First-principles data

m-HfO₂ (1̄01) slab in vacuum (P21/c, 8 cation layers), at -3% biaxial strain, bare; r2SCAN+rVV10 (remark: not checked against measurements; the k-mesh can miss a band edge); ionization energy averaged over both surfaces 6.63 eV; electron affinity averaged over both surfaces 2.21 eV; calculated band gap (counting any surface states) 4.4 eV